(10-10)-oriented Fe2Si surface (P-62m, No. 189), outermost layer Fe, subsurface Si, Fe and Fe2Si
functional: r²SCAN
outer atoms move out from slab middle (Fe): -0.16 Å

(110)-oriented CsCl-type TbZn surface, outermost layer TbZn, subsurface TbZn
functional: r²SCAN
outer atoms move out from slab middle (Zn): -0.15 Å
outer atoms move out from slab middle (Tb): 0.00 Å

(0001)-oriented Sr3MgTa2O9 surface (P-3m1, No. 164), outermost layer half a plane of Mg, subsurface SrO3
functional: r²SCAN
outer atoms move out from slab middle (Mg): -0.46 Å

(100)-oriented MgTi2O2(PO4)2 surface (P2_1/c, No. 14), outermost layer half a plane of Mg, subsurface O
functional: r²SCAN
outer atoms move out from slab middle (Mg): -1.11 Å

(103)-oriented ErIrGe2 surface (Immm, No. 71), outermost layer ErGe2, subsurface 2 Ge
functional: r²SCAN
outer atoms move out from slab middle (Er): -0.20 Å
outer atoms move out from slab middle (Ge): -0.03 Å

(110)-oriented Sc2MgSi2 surface (P4/mbm, No. 127), outermost layer half a plane of Mg, subsurface Sc
functional: r²SCAN
outer atoms move out from slab middle (Mg): 0.00 Å

diopside (CaMgSi2O6) (C2/c), (110) surface, ending in O (out of SiO2) over SiO (out of SiO2) and O
functional: r²SCAN
outer atoms move out from slab middle (O): -0.36 Å

(100)-oriented Ge3Sb4O12 surface (I-43d, No. 220), outermost layer half a plane of Ge, subsurface 2 O
functional: r²SCAN
outer atoms move out from slab middle (Ge): -0.74 Å

(001)-oriented Ag2Zn surface (I4/mmm, No. 139), outermost layer Ag, subsurface Zn
functional: r²SCAN
outer atoms move out from slab middle (Ag): -0.03 Å

(110)-oriented Cu2HfIn surface (Fm-3m, No. 225), outermost layer Cu2HfIn, subsurface Cu2HfIn
functional: r²SCAN
outer atoms move out from slab middle (Cu): -0.03 Å
outer atoms move out from slab middle (Hf): -0.09 Å
outer atoms move out from slab middle (In): 0.19 Å

(0001)-oriented SbTe surface (P-3m1, No. 164), outermost layer Te, subsurface Sb, Te, Sb, Te and Sb
functional: r2SCAN+rVV10
outer atoms move out from slab middle (Te): 0.00 Å

(001)-oriented NaAgF4 surface (I4/mcm, No. 140), outermost layer half a plane of Na, subsurface 2 F
functional: r²SCAN
outer atoms move out from slab middle (Na): -0.45 Å

(20-1)-oriented Ni2FeSe4 surface (C2/m, No. 12), outermost layer Se, subsurface Ni
functional: r²SCAN
outer atoms move out from slab middle (Se): 0.03 Å

(101)-oriented Pd2OCl2 surface (I4_1/amd, No. 141), outermost layer half a plane of Pd, subsurface Cl
functional: r²SCAN
outer atoms move out from slab middle (Pd): -0.45 Å

(100)-oriented BaPt2Sn2 surface (P2_1/m, No. 11), outermost layer Sn, subsurface Pt
functional: r²SCAN
outer atoms move out from slab middle (Sn): 0.07 Å

(110)-oriented FeBe5 surface (F-43m, No. 216), outermost layer half a plane of Be, subsurface FeBe3
functional: r²SCAN
outer atoms move out from slab middle (Be): -0.14 Å